Computed values

According to MS-B86bl, Zr3O2Se3Te (Cm) (remark: doubtful: it includes the strain energy of another functional's geometry) has a formation energy of -1.81 eV per atom.
According to SCAN, La2ScPd4Sb3 (P-4m2) has a formation energy of -1.09 eV per atom.
According to BEEF-vdW, BaMgAsH (P4/nmm) has a formation energy of -0.84 eV per atom.
According to DFT (r2SCAN), Ba2Sn3O8 (C2/m) has a formation energy of -2.32 eV per atom.
According to DFT-PBEsol, Rb2CuTaSe4 (Fddd) has a formation energy of -0.93 eV per atom.
According to hybrid DFT (HSE06), Pb4CdTe5 (Immm) has a formation energy of -0.44 eV per atom.
At the PBEsol+SOC level, Sc2HfGa (P4/mmm) (remark: doubtful: it includes the strain energy of another functional's geometry) shows a formation energy of -0.32 eV per atom.
According to hybrid DFT (HSE06), InHBr (C2/m) (remark: doubtful: it includes the strain energy of another functional's geometry) has a formation energy of -0.47 eV per atom.
At the hybrid DFT (HSE06) level, Y5AuSe4 (I4/m) (remark: doubtful: it includes the strain energy of another functional's geometry) shows a formation energy of -1.80 eV per atom.
According to DFT (LDA), Ti2Sn3SSe9 (Cm) (remark: doubtful: it includes the strain energy of another functional's geometry) has a formation energy of -0.58 eV per atom.
According to DFT (r2SCAN), Sr3Ti2O6 (I4/mmm) has a formation energy of -3.16 eV per atom.
According to vdW-DF, Rh5CoAl4 (P4/mmm) (remark: doubtful: it includes the strain energy of another functional's geometry) has a formation energy of -0.76 eV per atom.
According to r2SCAN+rVV10, an ultrathin sheet of WMoO6 (Pm) (1-layer) has a formation energy of -2.14 eV per atom.
At the DFT (r2SCAN) level, Y2NbVO8 (I-4m2) shows a formation energy of -3.37 eV per atom.
At the PET-OMAD-S (machine-learned potential) level, W6Mo (C2/m) shows a formation energy of 0.00 eV per atom.
At the DFT-PBEsol level, Ca2Au2AsSb (P3m1) shows a formation energy of -0.84 eV per atom.
At the DFT (r2SCAN) level, AgHg2GaSe4 (I-42m) shows a formation energy of -0.39 eV per atom.
At the DFT (LDA) level, FrCs3H4O4 (P1) (remark: doubtful: it includes the strain energy of another functional's geometry) shows a formation energy of -1.52 eV per atom.
According to GAM, In2TeSe (R-3m) has a formation energy of -0.15 eV per atom.
According to LAK, SrMgGa (Pnma) (remark: doubtful: it includes the strain energy of another functional's geometry) has a formation energy of -0.32 eV per atom.
According to rVV10, IrSF (P3m1) has a formation energy of -0.93 eV per atom.
At the rev-vdW-DF2 level, TiSn2S6 (P-31m) shows a formation energy of -0.75 eV per atom.
According to PET-MAD-S 1.6 (machine-learned potential), VSiTe (P4/nmm) (remark: doubtful: it includes the strain energy of another functional's geometry) has a formation energy of -0.38 eV per atom.
According to r2SCAN+rVV10, FrCdP (P4/nmm) (remark: doubtful: it includes the strain energy of another functional's geometry) has a formation energy of -0.43 eV per atom.